DFT results

At the DFT (r2SCAN) level, In8As7Sb (space group P-4m2) (+1.2% biaxial strain in the (001) plane) shows a lattice parameter along the a axis of 8.834 Å, a lattice constant c of 6.070 Å, a calculated density of 5.486 g/cm^3, a ⟨d<sub>NN</sub>⟩ of 2.664 Å, a shortest bond length from As to its first coordination sphere of 2.651 Å and a maximum first-shell bond length around arsenic of 2.681 Å. At the DFT (r2SCAN) level, rhombohedral Pd<sub>3</sub>C (space group R-3c, no. 167) shows a DOS within ~0.2 eV of E<sub>F</sub> of 0.409 states/eV per atom.